First-principles data

| Crystal | Space group | Case | Method | Remark | Formation enthalpy [eV] |
|---|---|---|---|---|---|
| TaSi2C3 | P3m1 | neutral Ta vacancy (site 1 of 2), 48-atom cell, from the pure elements | WC | doubtful: it includes the strain energy of another functional's geometry | 3.95 |
| Li | R-3m, no. 166 | neutral interstitial Li (Li_i), 36-atom supercell at +2% equibiaxial strain parallel to (111), pure elements as reservoirs | PET-OMAD-S (machine-learned potential) | - | 0.69 |
| ZnCdSi2O6 | R3, no. 146 | neutral interstitial Si (Si_i), 40-atom supercell, referenced to the pure elements | DFT (PBE) | doubtful: it includes the strain energy of another functional's geometry | 7.06 |
| CuIn2O4 | Fd-3m | neutral Cu vacancy, 28-atom cell, from the pure elements | DFT (LDA) | doubtful: it includes the strain energy of another functional's geometry | 3.53 |
| famatinite Cu3SbS4 | - | neutral Cu on the S site (Cu_S), 32-atom supercell, referenced to the pure elements | MACE-MPA-0 (machine-learned potential) | - | 1.58 |
| AlNaK2F6 | Fm-3m, no. 225 | neutral K vacancy (V_K), 40-atom supercell, referenced to the pure elements | LAK | doubtful: it includes the strain energy of another functional's geometry | 7.55 |
| FeCrB4 | P-6m2, no. 187 | neutral Cr on the Fe site (Cr_Fe), 24-atom supercell, referenced to the pure elements | MACE-MPA-0 (machine-learned potential) | - | -0.32 |
| Nb5Se4 | I4/m, no. 87 | neutral interstitial Nb (Nb_i), niobium-rich, 27 atoms/cell | LAK | doubtful: it includes the strain energy of another functional's geometry | 3.49 |
| CoSb3 | Im-3, no. 204 | neutral Co on the Sb site (Co_Sb), cobalt-rich, 32 atoms/cell | DFT (PBE) | - | 2.62 |
| Zr2S3Te | P3m1 | neutral S vacancy (site 1 of 3), 24-atom cell, from the pure elements | PBE+D3(BJ) | - | 2.12 |
| Zn3Al5Au4 | P-42m, no. 111 | neutral interstitial O (O_i), 24-atom supercell, referenced to the pure elements | DFT (PBE) | - | -2.06 |
| GeSi3 | R-3m, no. 166 | neutral Ge vacancy (V_Ge), germanium-rich, 32 atoms/cell | DFT (PBE) | - | 3.18 |
| Ge3Si5 | P3m1, no. 156 | neutral Ge vacancy (V_Ge) (site 2 of 3), silicon-rich, 32 atoms/cell | SevenNet-l3i5 (machine-learned potential) | - | 2.57 |
| NbTiB4 | P6/mmm, no. 191 | neutral Nb vacancy (V_Nb), 24-atom supercell, referenced to the pure elements | MACE-MPA-0 (machine-learned potential) | - | 3.99 |
| La4Mg3Zn | Im-3m | neutral Mg vacancy, 32-atom cell, from the pure elements | DFT (PBE) | - | 0.99 |
| GeSi5N8 | Pm, no. 6 | neutral Si vacancy (V_Si) (site 3 of 5), 28-atom supercell, referenced to the pure elements | SevenNet-0 (machine-learned potential) | - | 10.90 |
| P | Cmce, no. 64 | neutral interstitial P (P_i), 24-atom supercell, referenced to the pure elements | PBE+D3(BJ) | - | 2.15 |
| In2GaAs3 | Cm | neutral As vacancy (site 1 of 6), 36-atom cell, from the pure elements | r2SCAN+rVV10 | doubtful: it includes the strain energy of another functional's geometry | 2.83 |
| Cu7InO4 | C2/m, no. 12 | neutral Cu vacancy (V_Cu) (site 4 of 4), 24-atom supercell, referenced to the pure elements | r2SCAN+D4 | - | 0.54 |
| Al2InSb3 | I-4m2, no. 119 | neutral Al vacancy (V_Al), 30-atom supercell, referenced to the pure elements | PET-MAD-S 1.6 (machine-learned potential) | - | 2.78 |
| Zn3CdMg2S6 | P3m1, no. 156 | neutral S vacancy (V_S) (site 2 of 6), 36-atom supercell, referenced to the pure elements | PET-OMat-S (machine-learned potential) | - | 3.79 |
| MgNSe3 | - | neutral Se on the Mg site (Se_Mg) in a sheet, 30-atom supercell, referenced to the pure elements | DFT (LDA) | doubtful: it includes the strain energy of another functional's geometry | 3.36 |
| Cu2BaSe2 | I4/mmm, no. 139 | neutral interstitial Se (Se_i), 25-atom supercell, referenced to the pure elements | PW91 | doubtful: it includes the strain energy of another functional's geometry | 2.52 |
| Zn4SnSiO8 | I-4 | neutral Cu interstitial, 28-atom cell, from the pure elements | MACE-MPA-0 (machine-learned potential) | - | 2.08 |